Relaxed structures from a DFT study of (benzene)(1,3-cyclohexadiene)ruthenium adsorbed on hydroxylated anatase TiO2(001), with 4.7 terminal OH per nm²

They can include metastable forms and reference structures, such as a clean host or a free molecule. Learned potentials proposed many of the starting structures, and made any amorphous part.

The free adsorbate (C12H14Ru), relaxed in r2SCAN+rVV10:
27
C12H14Ru
Ru 0.388 -0.048 -0.268
C 2.052 -0.878 0.926
C 1.811 0.457 1.352
C 1.836 1.493 0.387
C 2.094 1.212 -0.974
C 2.292 -0.13 -1.39
C 2.327 -1.17 -0.427
H 1.989 -1.686 1.644
H 1.597 0.674 2.389
H 1.606 2.507 0.688
H 2.069 2.011 -1.704
H 2.452 -0.355 -2.437
H 2.482 -2.195 -0.738
C -2.357 0.836 0.768
C -2.232 -0.628 1.207
C -1.224 -1.352 0.338
C -1.231 -1.166 -1.082
C -1.339 0.195 -1.486
C -1.421 1.118 -0.391
H -3.389 1.072 0.477
H -2.111 1.505 1.596
H -1.91 -0.691 2.249
H -3.205 -1.136 1.157
H -0.952 -2.346 0.686
H -1.058 -1.961 -1.798
H -1.253 0.49 -2.526
H -1.313 2.17 -0.646
